Simulation summary

* D022 VAl3 (I4/mmm), [100]–[001] shear strain: +3.6%: r2SCAN meta-GGA mean distance to the nearest neighbour 2.640 Å, shortest distance from V to its first shell of neighbours 2.646 Å, longest distance from V to its first shell of neighbours 2.838 Å
* tetragonal strontium rhodium cadmium nitride Sr2RhCdN (P4/mmm), +2% axial strain along [001] at fixed cross-section: r2SCAN meta-GGA mean distance to the nearest neighbour 2.546 Å, shortest distance from Rh to its first shell of neighbours 1.951 Å, longest distance from Rh to its first shell of neighbours 1.951 Å
* trigonal vanadium zirconium sulfide V4ZrS10 (P-3m1), in the unit cell of Hf4ZrS10: rev-vdW-DF2 mean distance to the nearest neighbour 2.473 Å, mean distance from the V site to its 6 nearest neighbours 2.451 Å
* cubic nickel magnesium arsenide NiMgAs (F-43m), in the unit cell of NiZnAs: GGA-PBEsol mean distance to the nearest neighbour 2.426 Å, mean distance from the Mg site to its 4 nearest neighbours 2.426 Å
* cubic yttrium titanium fluoride YTiF6 (Fm-3m), -1% (110) biaxial strain: r2SCAN meta-GGA (remark: doubtful: the cells may be in different spin or electronic states, so their differences needn't come from the stated change) mean distance to the nearest neighbour 1.987 Å, shortest distance from F to its first shell of neighbours 1.946 Å, longest distance from F to its first shell of neighbours 2.169 Å, strain normal to the (110) plane 1.125 %
* orthorhombic intermetallic CaAuGa (Pnma), [001]–[100] shear strain: +3.6%: r2SCAN meta-GGA mean distance to the nearest neighbour 2.780 Å, shortest distance from Ca to its first shell of neighbours 3.042 Å, longest distance from Ca to its first shell of neighbours 3.834 Å
* orthorhombic intermetallic CaCd (Pnma), in the unit cell of CaZn: r2SCAN meta-GGA mean distance to the nearest neighbour 2.989 Å, mean distance from the Cd site to its 2 nearest neighbours 2.857 Å
* orthorhombic intermetallic DyTi2InGa3 (Fmm2), [001]–[010] shear strain: +3.6%: GGA-PBEsol mean distance to the nearest neighbour 2.714 Å, shortest distance from Ti to its first shell of neighbours 2.703 Å, longest distance from Ti to its first shell of neighbours 2.878 Å
* tetragonal potassium strontium cadmium antimonide K2SrCdSb2 (P-4m2), in the unit cell of Rb2SrCdSb2: HSE06 hybrid DFT mean distance to the nearest neighbour 3.387 Å, mean distance from the K site to its 9 nearest neighbours 3.950 Å
* monoclinic intermetallic ScAg5 (C2/m), under biaxial strain of +2% in the (010) plane, other dimensions fixed: r2SCAN meta-GGA mean distance to the nearest neighbour 2.930 Å, shortest distance from Ag to its first shell of neighbours 2.918 Å, longest distance from Ag to its first shell of neighbours 3.091 Å
* cubic PbSrInSbO6 (F-43m), in the unit cell of PbSrBiSbO6: HSE06 hybrid DFT mean distance to the nearest neighbour 2.235 Å, mean distance from the In site to its 6 nearest neighbours 2.215 Å
* trigonal PbGe3C2 (P3m1), in the unit cell of SnGe3C2: r2SCAN meta-GGA mean distance to the nearest neighbour 2.036 Å, mean distance from the Pb site to its 3 nearest neighbours 2.256 Å
* orthorhombic intermetallic Pd5Sn (Pmmn), in the unit cell of Pd5Al: r2SCAN meta-GGA mean distance to the nearest neighbour 2.733 Å, mean distance from the Sn site to its 12 nearest neighbours 2.747 Å
* cubic palladium copper germanide Pd2CuGe (Fm-3m), in the unit cell of Pd2CuSn: r2SCAN meta-GGA mean distance to the nearest neighbour 2.718 Å, mean distance from the Ge site to its 8 nearest neighbours 2.718 Å
* hexagonal molybdenum gallium carbide Mo2GaC (P-6m2), [1-100]–[11-20] shear strain: +2.25%: r2SCAN meta-GGA mean distance to the nearest neighbour 2.313 Å, shortest distance from Mo to its first shell of neighbours 2.168 Å, longest distance from Mo to its first shell of neighbours 2.175 Å
* monoclinic Ag2SiSe3 (Cc), in the unit cell of Ag2SiS3: HSE06 hybrid DFT mean distance to the nearest neighbour 2.314 Å, mean distance from the Se site to its first shell of neighbours 2.359 Å
* Ag3AsS4 (Pmn21), +6.75% shear strain between [100] and [010]: HSE06 hybrid DFT mean distance to the nearest neighbour 2.319 Å, shortest distance from As to its first shell of neighbours 2.174 Å, longest distance from As to its first shell of neighbours 2.193 Å
* monoclinic zirconium ruthenium silicide Zr4RuSi4 (C2/m), [010]–[001] shear strain: +2.4%: r2SCAN meta-GGA mean distance to the nearest neighbour 2.541 Å, shortest distance from Ru to its first shell of neighbours 2.369 Å, longest distance from Ru to its first shell of neighbours 2.408 Å
* NaAgTlPO4 (I-4), on the lattice of KNaTlPO4: HSE06 hybrid DFT mean distance to the nearest neighbour 1.965 Å, mean distance from the Ag site to its 4 nearest neighbours 2.463 Å
* hexagonal La2O3 (P-3m1), [11-20]–[1-100] shear strain: +5.4%: HSE06 hybrid DFT mean distance to the nearest neighbour 2.414 Å, shortest distance from La to its first shell of neighbours 2.355 Å, longest distance from La to its first shell of neighbours 2.801 Å
* Hf3Sn (Pm-3n), on the lattice of Nb3Sn: r2SCAN meta-GGA mean distance to the nearest neighbour 2.729 Å, mean distance from the Hf site to its 14 nearest neighbours 3.081 Å
* monoclinic cadmium manganese telluride CdMnTe2 (Cm), under biaxial strain of +2% in the (001) plane, other dimensions fixed: r2SCAN meta-GGA mean distance to the nearest neighbour 2.796 Å, shortest distance from Te to its first shell of neighbours 2.765 Å, longest distance from Te to its first shell of neighbours 2.870 Å
* tetragonal intermetallic Nb4VCo5 (P4/mmm), in the unit cell of Nb4VRh5: r2SCAN meta-GGA mean distance to the nearest neighbour 2.683 Å, mean distance from the Co site to its 12 nearest neighbours 2.782 Å
* trigonal tantalum hafnium nitride TaHf7N4 (P3m1), under biaxial strain of +1.6% in the (0001) plane, other dimensions fixed: r2SCAN meta-GGA mean distance to the nearest neighbour 2.265 Å, shortest distance from N to its first shell of neighbours 2.229 Å, longest distance from N to its first shell of neighbours 2.290 Å
* orthorhombic cadmium zirconium oxide CdZrO3 (Pnma), in the unit cell of CaZrO3: GGA-PBEsol mean distance to the nearest neighbour 2.139 Å, mean distance from the Cd site to its 8 nearest neighbours 2.542 Å
* LuNb2Al4 (I4/mmm), +3% biaxial strain in the (001) plane, other dimensions held: r2SCAN meta-GGA mean distance to the nearest neighbour 2.776 Å, shortest distance from Lu to its first shell of neighbours 3.036 Å, longest distance from Lu to its first shell of neighbours 3.770 Å
* AuAgPdSn (Ama2), on the lattice of AuCuPdSn: r2SCAN meta-GGA mean distance to the nearest neighbour 2.788 Å, mean distance from the Ag site to its 12 nearest neighbours 2.853 Å
* tetragonal intermetallic Y2Zn2In (P4/mbm), in the unit cell of Y2Au2In: r2SCAN meta-GGA mean distance to the nearest neighbour 2.864 Å, mean distance from the Zn site to its 9 nearest neighbours 2.992 Å
* trigonal calcium magnesium copper arsenide CaMgCu2As2 (P-3m1), in the unit cell of CaMgCu2P2: r2SCAN meta-GGA mean distance to the nearest neighbour 2.488 Å, mean distance from the As site to its 3 nearest neighbours 2.309 Å
* rhombohedral platinum zinc oxide Pt4ZnO8 (R-3m), in the unit cell of Ni4ZnO8: r2SCAN meta-GGA mean distance to the nearest neighbour 2.005 Å, mean distance from the Pt site to its 6 nearest neighbours 2.039 Å
* C5H4N2Se2 (P21/m), +2% biaxial strain in the (010) plane, other dimensions held: r2SCAN+D3(BJ) mean distance to the nearest neighbour 1.260 Å, shortest distance from H to its first shell of neighbours 1.025 Å, longest distance from H to its first shell of neighbours 1.085 Å
* monoclinic intermetallic Rh2Co (Cm), spiral order, spins rotating in 120° steps: GGA-PBEsol mean distance to the nearest neighbour 2.550 Å